DFT results

transition-state theory with Eckart tunneling on PBE0-D3(BJ)//ωB97X-D3(BJ) predicts that the gas-phase reaction Hf(CH3)2Cp2 + SiH3OH → Hf(OSiH3)(CH3)Cp2 + CH4 (second reactant: a molecular model of a lone silanol, in its smallest model; surface modeled: silica) (remark: not checked against measurements) has a log10 of the rate constant in cm³ molecule⁻¹ s⁻¹ (100 °C, high-pressure limit) of -18.1, a log10 of the rate constant in cm³ molecule⁻¹ s⁻¹ (200 °C, high-pressure limit) of -17.7, a log10 of the rate constant in cm³ molecule⁻¹ s⁻¹ (300 °C, high-pressure limit) of -17.4 and a log10 of the rate constant in cm³ molecule⁻¹ s⁻¹ (400 °C, high-pressure limit) of -17.2.
transition-state theory with Eckart tunneling on PW6B95-D3(BJ)//ωB97X-D3(BJ) gives the vapor-phase conversion of Ta(CH3)3Cl2 and Si2H6 into TaH(CH3)2Cl2 and CH3SiH2SiH3 by exchange of ligands (remark: not checked against measurements) a log10 of the rate constant in cm³ molecule⁻¹ s⁻¹ (100 °C, high-pressure limit) of -30.3, a log10 of the rate constant in cm³ molecule⁻¹ s⁻¹ (200 °C, high-pressure limit) of -27.1, a log10 of the rate constant in cm³ molecule⁻¹ s⁻¹ (300 °C, high-pressure limit) of -25.0 and a log10 of the rate constant in cm³ molecule⁻¹ s⁻¹ (400 °C, high-pressure limit) of -23.5.
transition-state theory with Eckart tunneling on PW6B95-D3(BJ)//ωB97X-D3(BJ) gives the gas-phase silylation TaCl5 + SiHCl3 → Ta(SiCl3)Cl4 + HCl (remark: not checked against measurements) a log10 of the rate constant in cm³ molecule⁻¹ s⁻¹ (100 °C, high-pressure limit) of -34.3, a log10 of the rate constant in cm³ molecule⁻¹ s⁻¹ (200 °C, high-pressure limit) of -30.3, a log10 of the rate constant in cm³ molecule⁻¹ s⁻¹ (300 °C, high-pressure limit) of -27.6 and a log10 of the rate constant in cm³ molecule⁻¹ s⁻¹ (400 °C, high-pressure limit) of -25.7.
transition-state theory with Eckart tunneling on CCSD(T)//ωB97X-D3(BJ) gives the silyl-transfer reaction Ga(CH3)3 + SiH4 → Ga(SiH3)(CH3)2 + CH4 in the gas phase (remark: not checked against measurements; its basis overbinds saddles with such heavy atoms, so the barrier is probably too low) a log10 of the rate constant in cm³ molecule⁻¹ s⁻¹ (100 °C, high-pressure limit) of -33.0, a log10 of the rate constant in cm³ molecule⁻¹ s⁻¹ (200 °C, high-pressure limit) of -28.8, a log10 of the rate constant in cm³ molecule⁻¹ s⁻¹ (300 °C, high-pressure limit) of -25.9 and a log10 of the rate constant in cm³ molecule⁻¹ s⁻¹ (400 °C, high-pressure limit) of -23.9.
transition-state theory with Eckart tunneling on PBE0-D3(BJ)//ωB97X-D3(BJ) (ωB97X-V for some structures) gives the gas-phase silylation MoO2(acac)2 + SiH4 → MoO2(SiH3)(acac) + Hacac (Hacac: acetylacetone (enol), acac: acetylacetonate) (remark: not checked against measurements) a log10 of the rate constant in cm³ molecule⁻¹ s⁻¹ (100 °C, high-pressure limit) of -38.2, a log10 of the rate constant in cm³ molecule⁻¹ s⁻¹ (200 °C, high-pressure limit) of -33.0, a log10 of the rate constant in cm³ molecule⁻¹ s⁻¹ (300 °C, high-pressure limit) of -29.5 and a log10 of the rate constant in cm³ molecule⁻¹ s⁻¹ (400 °C, high-pressure limit) of -27.1.
transition-state theory with Eckart tunneling on r²SCAN-D4//ωB97X-D3(BJ) gives the gas-phase oxidative addition of NH3 to Pt(CH3)2(CO)2 to form PtH(CH3)2(NH2)(CO)2 (remark: the same calculation in ωB97M-V missed its lab check on rates; may be far slower at low pressure) a log10 of the rate constant in cm³ molecule⁻¹ s⁻¹ (100 °C, high-pressure limit) of -48.5, a log10 of the rate constant in cm³ molecule⁻¹ s⁻¹ (200 °C, high-pressure limit) of -41.2, a log10 of the rate constant in cm³ molecule⁻¹ s⁻¹ (300 °C, high-pressure limit) of -36.3 and a log10 of the rate constant in cm³ molecule⁻¹ s⁻¹ (400 °C, high-pressure limit) of -32.8.
transition-state theory with Eckart tunneling on r²SCAN-D4//ωB97X-D3(BJ) predicts that the gas-phase reaction Si(CH3)3(OCH3) + Si(NH2)4 → Si(CH3)3(NHSi(NH2)3) + CH3OH (second reactant: a molecular model of an amino group; surface modeled: silicon nitride) (remark: not checked against measurements) has a log10 of the rate constant in cm³ molecule⁻¹ s⁻¹ (100 °C, high-pressure limit) of -33.9, a log10 of the rate constant in cm³ molecule⁻¹ s⁻¹ (200 °C, high-pressure limit) of -30.1, a log10 of the rate constant in cm³ molecule⁻¹ s⁻¹ (300 °C, high-pressure limit) of -27.5 and a log10 of the rate constant in cm³ molecule⁻¹ s⁻¹ (400 °C, high-pressure limit) of -25.8.
transition-state theory with Eckart tunneling on r²SCAN-D4//ωB97X-D3(BJ) gives the gas-phase reaction Hf(CH3)2Cp2 + C6H5OH → Hf(OC6H5)(CH3)Cp2 + CH4 (second reactant: a molecular model of a phenolic hydroxyl; surface modeled: an oxidised carbon mask, or a resist) (remark: not checked against measurements) a log10 of the rate constant in cm³ molecule⁻¹ s⁻¹ (100 °C, high-pressure limit) of -19.5, a log10 of the rate constant in cm³ molecule⁻¹ s⁻¹ (200 °C, high-pressure limit) of -19.0, a log10 of the rate constant in cm³ molecule⁻¹ s⁻¹ (300 °C, high-pressure limit) of -18.7 and a log10 of the rate constant in cm³ molecule⁻¹ s⁻¹ (400 °C, high-pressure limit) of -18.5.
transition-state theory with Eckart tunneling on PW6B95-D3(BJ)//ωB97X-D3(BJ) predicts that the gas-phase ligand exchange Ru(Me-amd)2(CO)2 + Si2H6 → RuH(Me-amd)(CO)2 + CH3NC(CH3)N(CH3)SiH2SiH3 (Me-amd: N,N'-dimethylacetamidinate) (remark: not checked against measurements) has a log10 of the rate constant in cm³ molecule⁻¹ s⁻¹ (100 °C, high-pressure limit) of -27.9, a log10 of the rate constant in cm³ molecule⁻¹ s⁻¹ (200 °C, high-pressure limit) of -25.5, a log10 of the rate constant in cm³ molecule⁻¹ s⁻¹ (300 °C, high-pressure limit) of -23.9 and a log10 of the rate constant in cm³ molecule⁻¹ s⁻¹ (400 °C, high-pressure limit) of -22.7.
transition-state theory with Eckart tunneling on ωB97M-V//ωB97X-D3(BJ) predicts that the gas-phase ligand exchange IrH(CO)4 + SiH2Cl2 → IrCl(CO)4 + SiH3Cl (remark: not checked against measurements; part of the path wasn't followed, so the barrier may be higher) has a log10 of the rate constant in cm³ molecule⁻¹ s⁻¹ (100 °C, high-pressure limit) of -38.5, a log10 of the rate constant in cm³ molecule⁻¹ s⁻¹ (200 °C, high-pressure limit) of -33.4, a log10 of the rate constant in cm³ molecule⁻¹ s⁻¹ (300 °C, high-pressure limit) of -30.0 and a log10 of the rate constant in cm³ molecule⁻¹ s⁻¹ (400 °C, high-pressure limit) of -27.6.
transition-state theory with Eckart tunneling on PW6B95-D3(BJ)//ωB97X-D3(BJ) predicts that the gas-phase reaction Al(CH3CH(CH3)O)(CH3)2 + Si(OH)3(Si(OH)3) → Al(Si(OH)3)(CH3)2 + Si(OH)3(OCH(CH3)2) (second reactant: a molecular model of an oxygen vacancy, which is an Si-Si bond; surface modeled: silica) (remark: not checked against measurements; the pair has a much lower bound form, so the molecule may stay on the site instead; another of the model's groups binds in the highest saddle, which may lie too low; overstated, as the saddle lies below the reactants) has a log10 of the rate constant in cm³ molecule⁻¹ s⁻¹ (100 °C, high-pressure limit) of -13.9, a log10 of the rate constant in cm³ molecule⁻¹ s⁻¹ (200 °C, high-pressure limit) of -14.8, a log10 of the rate constant in cm³ molecule⁻¹ s⁻¹ (300 °C, high-pressure limit) of -15.3 and a log10 of the rate constant in cm³ molecule⁻¹ s⁻¹ (400 °C, high-pressure limit) of -15.7.
transition-state theory with Eckart tunneling on CCSD(T)//ωB97X-D3(BJ) gives the insertion reaction SiCl(CH3)3 + SiH2 → CH3Si(CH3)2SiH2Cl in the gas phase (remark: the same calculation in ωB97M-V missed its lab check on rates; overstated, as the saddle lies below the reactants; may be far slower at low pressure) a log10 of the rate constant in cm³ molecule⁻¹ s⁻¹ (100 °C, high-pressure limit) of -14.8, a log10 of the rate constant in cm³ molecule⁻¹ s⁻¹ (200 °C, high-pressure limit) of -14.7, a log10 of the rate constant in cm³ molecule⁻¹ s⁻¹ (300 °C, high-pressure limit) of -14.5 and a log10 of the rate constant in cm³ molecule⁻¹ s⁻¹ (400 °C, high-pressure limit) of -14.4.
transition-state theory with Eckart tunneling on PBE0-D3(BJ)//ωB97X-D3(BJ) gives the gas-phase reaction CH3CH2SH + SiH(OSiH3)3 → H2 + Si(OSiH3)3(SCH2CH3) (second reactant: a molecular model of a hydride; surface modeled: silica) (remark: not checked against measurements) a log10 of the rate constant in cm³ molecule⁻¹ s⁻¹ (100 °C, high-pressure limit) of -39.2, a log10 of the rate constant in cm³ molecule⁻¹ s⁻¹ (200 °C, high-pressure limit) of -34.4, a log10 of the rate constant in cm³ molecule⁻¹ s⁻¹ (300 °C, high-pressure limit) of -31.2 and a log10 of the rate constant in cm³ molecule⁻¹ s⁻¹ (400 °C, high-pressure limit) of -28.9.
transition-state theory with Eckart tunneling on r²SCAN-D4//ωB97X-D3(BJ) gives the gas-phase reaction CoCp(CO) + cyclo[NHSiH2NHSiH2] → CoH(cyclo[NSiH2NHSiH2])Cp(CO) (second reactant: a molecular model of a silazane ring of two Si; surface modeled: silicon nitride) (remark: not checked against measurements; a structure keeps a stray imaginary mode; needs a change of spin, so may be far slower) a log10 of the rate constant in cm³ molecule⁻¹ s⁻¹ (100 °C, singlet path, high-pressure limit) of -19.4, a log10 of the rate constant in cm³ molecule⁻¹ s⁻¹ (200 °C, singlet path, high-pressure limit) of -18.7, a log10 of the rate constant in cm³ molecule⁻¹ s⁻¹ (300 °C, singlet path, high-pressure limit) of -18.2 and a log10 of the rate constant in cm³ molecule⁻¹ s⁻¹ (400 °C, singlet path, high-pressure limit) of -17.8.
transition-state theory with Eckart tunneling on ωB97M-V//ωB97X-D3(BJ) gives the gas-phase abstraction Ru(C2H5)Cp(CO)2 + H → Ru(CH3CH)Cp(CO)2 + H2 (remark: not checked against measurements) a log10 of the rate constant in cm³ molecule⁻¹ s⁻¹ (100 °C, high-pressure limit) of -12.9, a log10 of the rate constant in cm³ molecule⁻¹ s⁻¹ (200 °C, high-pressure limit) of -12.5, a log10 of the rate constant in cm³ molecule⁻¹ s⁻¹ (300 °C, high-pressure limit) of -12.2 and a log10 of the rate constant in cm³ molecule⁻¹ s⁻¹ (400 °C, high-pressure limit) of -11.9.
transition-state theory with Eckart tunneling on PW6B95-D3(BJ)//ωB97X-D3(BJ) gives the gas-phase oxidative addition IrCp(CO) + NH3 → IrH(NH2)Cp(CO) (remark: the same calculation in ωB97M-V missed its lab check on rates; needs a change of spin, so may be far slower; overstated, as the saddle lies below the reactants; may be far slower at low pressure; strong spin-orbit coupling is left out) a log10 of the rate constant in cm³ molecule⁻¹ s⁻¹ (100 °C, singlet path, high-pressure limit) of -9.4, a log10 of the rate constant in cm³ molecule⁻¹ s⁻¹ (200 °C, singlet path, high-pressure limit) of -10.0, a log10 of the rate constant in cm³ molecule⁻¹ s⁻¹ (300 °C, singlet path, high-pressure limit) of -10.6 and a log10 of the rate constant in cm³ molecule⁻¹ s⁻¹ (400 °C, singlet path, high-pressure limit) of -11.0.
transition-state theory with Eckart tunneling on CCSD(T)//ωB97X-D3(BJ) gives the gas-phase conversion of BCl3 to BCl2NHN(CH3)2 via protonolysis by (CH3)2NNH2 with release of HCl (remark: the same calculation in ωB97M-V missed its lab check on rates) a log10 of the rate constant in cm³ molecule⁻¹ s⁻¹ (100 °C, high-pressure limit) of -16.9, a log10 of the rate constant in cm³ molecule⁻¹ s⁻¹ (200 °C, high-pressure limit) of -16.5, a log10 of the rate constant in cm³ molecule⁻¹ s⁻¹ (300 °C, high-pressure limit) of -16.2 and a log10 of the rate constant in cm³ molecule⁻¹ s⁻¹ (400 °C, high-pressure limit) of -15.9.
transition-state theory with Eckart tunneling on PW6B95-D3(BJ)//ωB97X-D3(BJ) predicts that the gas-phase reaction Hf(CH3O)3Cp + cyclo[NHSiH2NHSiH2] → Hf(cyclo[NSiH2NHSiH2])(CH3O)2Cp + CH3OH (second reactant: a molecular model of a silazane ring of two Si; surface modeled: silicon nitride) (remark: not checked against measurements; a structure keeps a stray imaginary mode) has a log10 of the rate constant in cm³ molecule⁻¹ s⁻¹ (100 °C, high-pressure limit) of -22.2, a log10 of the rate constant in cm³ molecule⁻¹ s⁻¹ (200 °C, high-pressure limit) of -21.0, a log10 of the rate constant in cm³ molecule⁻¹ s⁻¹ (300 °C, high-pressure limit) of -20.1 and a log10 of the rate constant in cm³ molecule⁻¹ s⁻¹ (400 °C, high-pressure limit) of -19.5.
transition-state theory with Eckart tunneling on PW6B95-D3(BJ)//ωB97X-D3(BJ) gives the silyl-transfer reaction RhCl(PF3)2 + SiH4 → Rh(SiH3)(PF3)2 + HCl in the gas phase (remark: not checked against measurements) a log10 of the rate constant in cm³ molecule⁻¹ s⁻¹ (100 °C, high-pressure limit) of -15.0, a log10 of the rate constant in cm³ molecule⁻¹ s⁻¹ (200 °C, high-pressure limit) of -14.5, a log10 of the rate constant in cm³ molecule⁻¹ s⁻¹ (300 °C, high-pressure limit) of -14.2 and a log10 of the rate constant in cm³ molecule⁻¹ s⁻¹ (400 °C, high-pressure limit) of -13.9.
transition-state theory with Eckart tunneling on ωB97M-V//ωB97X-D3(BJ) predicts that the gas-phase protolysis Ir(C2H4)2Cp + N2H4 → Ir(NH2NH)(C2H4)2 + CpH (remark: this method missed its lab check on rates) has a log10 of the rate constant in cm³ molecule⁻¹ s⁻¹ (100 °C, high-pressure limit) of -36.7, a log10 of the rate constant in cm³ molecule⁻¹ s⁻¹ (200 °C, high-pressure limit) of -32.1, a log10 of the rate constant in cm³ molecule⁻¹ s⁻¹ (300 °C, high-pressure limit) of -29.1 and a log10 of the rate constant in cm³ molecule⁻¹ s⁻¹ (400 °C, high-pressure limit) of -26.9.
transition-state theory with Eckart tunneling on r²SCAN-D4//ωB97X-D3(BJ) gives the gas-phase ligand exchange Mo(CH2CHCH2)Cp(CO)2 + Si2H6 → MoHCp(CO)2 + CH2CHCH2SiH2SiH3 (remark: not checked against measurements) a log10 of the rate constant in cm³ molecule⁻¹ s⁻¹ (100 °C, high-pressure limit) of -37.3, a log10 of the rate constant in cm³ molecule⁻¹ s⁻¹ (200 °C, high-pressure limit) of -32.6, a log10 of the rate constant in cm³ molecule⁻¹ s⁻¹ (300 °C, high-pressure limit) of -29.5 and a log10 of the rate constant in cm³ molecule⁻¹ s⁻¹ (400 °C, high-pressure limit) of -27.3.
transition-state theory with Eckart tunneling on PBE0-D3(BJ)//ωB97X-D3(BJ) gives the gas-phase reaction HfCl4 + Si(CH3)(OSiH3)3 → Hf(CH3)Cl3 + SiCl(OSiH3)3 (second reactant: a molecular model of a methyl; surface modeled: a low-k organosilicate) (remark: not checked against measurements; another of the model's groups binds in the highest saddle, which may lie too low) a log10 of the rate constant in cm³ molecule⁻¹ s⁻¹ (100 °C, high-pressure limit) of -34.8, a log10 of the rate constant in cm³ molecule⁻¹ s⁻¹ (200 °C, high-pressure limit) of -30.9, a log10 of the rate constant in cm³ molecule⁻¹ s⁻¹ (300 °C, high-pressure limit) of -28.3 and a log10 of the rate constant in cm³ molecule⁻¹ s⁻¹ (400 °C, high-pressure limit) of -26.4.
transition-state theory with Eckart tunneling on r²SCAN-D4//ωB97X-D3(BJ) predicts that the gas-phase oxidative addition of Si2H6 to Ir(CH2CHCH2)(CO)2 to form Ir(CH2CHCH2)(SiH3)2(CO)2 (remark: the same calculation in ωB97M-V missed its lab check on rates; may be far slower at low pressure) has a log10 of the rate constant in cm³ molecule⁻¹ s⁻¹ (100 °C, high-pressure limit) of -18.8, a log10 of the rate constant in cm³ molecule⁻¹ s⁻¹ (200 °C, high-pressure limit) of -18.0, a log10 of the rate constant in cm³ molecule⁻¹ s⁻¹ (300 °C, high-pressure limit) of -17.4 and a log10 of the rate constant in cm³ molecule⁻¹ s⁻¹ (400 °C, high-pressure limit) of -17.0.
transition-state theory with Eckart tunneling on PBE0-D3(BJ)//ωB97X-D3(BJ) gives the gas-phase abstraction Ir(MeCp)(cod) + CH3 → Ir(cyclo[C(CH2)CHCHCHCH])(cod) + CH4 (cod: 1,5-cyclooctadiene) (remark: not checked against measurements) a log10 of the rate constant in cm³ molecule⁻¹ s⁻¹ (100 °C, high-pressure limit) of -17.1, a log10 of the rate constant in cm³ molecule⁻¹ s⁻¹ (200 °C, high-pressure limit) of -16.5, a log10 of the rate constant in cm³ molecule⁻¹ s⁻¹ (300 °C, high-pressure limit) of -16.1 and a log10 of the rate constant in cm³ molecule⁻¹ s⁻¹ (400 °C, high-pressure limit) of -15.7.